At the r2SCAN-D4//ωB97X-D3(BJ) level, gaseous Ru(NH3) (name: ammineruthenium) (remark: not checked against measurements; a ground state's spin is unsure) shows an IE_v of 5.97 eV, an IE_ad of 5.80 eV, an electron affinity (vertical) of 0.50 eV and an AEA (anion consists of loosely bound fragments) of 0.64 eV. At the CCSD(T)//ωB97X-D3(BJ) level, gaseous HfCpF2 (name: (cyclopentadienyl)difluorohafnium) (remark: not checked against measurements) shows an IE_v of 6.85 eV, an IE_ad of 6.76 eV, an electron affinity (vertical) of 0.53 eV, an adiabatic electron affinity of 0.62 eV and a first VDE of the corresponding monoanion of 0.65 eV. At the B2GP-PLYP-D3(BJ)//ωB97X-D3(BJ) level, gaseous BMe(OH2) (name: aqua(methyl)boron) (remark: not checked against measurements) shows an IE_v of 9.17 eV and an IE_ad of 6.32 eV. According to r2SCAN-D4//ωB97X-D3(BJ), gaseous WO2(OEt)2 (name: diethoxodioxotungsten) (remark: not checked against measurements) has an IE_v of 9.83 eV, an IE_ad of 9.62 eV, an adiabatic electron affinity of 0.73 eV and a first VDE of the corresponding monoanion of 1.94 eV. According to ωB97M-V//ωB97X-D3(BJ), gaseous SiMe3(CH2tBu) (name: trimethyl(neopentyl)silane) (remark: not checked against measurements) has an IE_v of 9.71 eV and an IE_ad of 8.70 eV. At the CCSD(T)//ωB97X-D3(BJ) level, gaseous POBr (name: bromooxophosphorus) (remark: not checked against measurements) shows an IE_v of 10.83 eV, an IE_ad of 10.67 eV, an electron affinity (vertical) of 1.15 eV, an adiabatic electron affinity of 1.50 eV and a first VDE of the corresponding monoanion of 1.74 eV. According to PBE0-D3(BJ)//ωB97X-D3(BJ), gaseous MoI2 (name: molybdenum diiodide) (remark: not checked against measurements) has an IE_v of 8.13 eV, an IE_ad of 8.12 eV and an adiabatic electron affinity of 2.86 eV. According to PBE0-D3(BJ)//ωB97X-D3(BJ), gaseous ZnCpMe (name: (cyclopentadienyl)(methyl)zinc) (remark: not checked against measurements) has an IE_v of 8.55 eV and an IP_ad (cation rearranges during geometry optimization) of 8.02 eV. At the B2GP-PLYP-D3(BJ)//ωB97X-D3(BJ) level, gaseous RhFCl (name: chlorofluororhodium) (remark: not checked against measurements) shows an IE_v of 10.47 eV, an electron affinity (vertical) of 2.87 eV, an adiabatic electron affinity of 3.01 eV and a first VDE of the corresponding monoanion of 3.28 eV. At the ωB97M-V//ωB97X-D3(BJ) level, gaseous GaMe(SMe) (name: (methanethiolato)(methyl)gallium) (remark: not checked against measurements) shows an IE_v of 7.38 eV, an IE_ad of 6.37 eV, an electron affinity (vertical) of 1.13 eV, an adiabatic electron affinity of 1.64 eV and a first VDE of the corresponding monoanion of 1.97 eV. At the CCSD(T)//ωB97X-D3(BJ) level, gaseous TaHCl3 (name: trichlorohydridotantalum) (remark: not checked against measurements) shows an IE_v of 7.67 eV, an IE_ad of 7.34 eV, an electron affinity (vertical) of 1.35 eV, an adiabatic electron affinity of 1.65 eV and a first VDE of the corresponding monoanion of 2.00 eV. At the r2SCAN-D4//ωB97X-D3(BJ) level, gaseous MoSF4 (name: tetrafluorosulfidomolybdenum) (remark: not checked against measurements) shows an IE_v of 11.68 eV, an IP_ad (cation rearranges during geometry optimization) of 11.06 eV, an electron affinity (vertical) of 2.33 eV, an adiabatic electron affinity of 2.91 eV and a first VDE of the corresponding monoanion of 3.17 eV.